Calculations on tetragonal Sc2MnCdC (P4/mmm) with r2SCAN yield a net magnetic moment μ of 0.00 μB per atom.
With WC, we obtain for half-Heusler NiMnSb (F-43m) (+1.5% biaxial strain in the (001) plane) a net magnetic moment μ of 1.33 μB per atom. Experiment gives unstrained NiMnSb (C1b, F-43m) a saturation moment per atom of 1.28 μB.
Calculations on tetragonal CsRbIrCl4Br2 (I-4m2) (+3.6% (001) biaxial strain, out-of-plane dimension fixed) with GAM yield a net magnetic moment μ of 0.11 μB per atom.
Calculations on tetragonal VCr2CoRh4 (I4/mmm) with SOGGA11 yield a net magnetic moment μ of 0.15 μB per atom.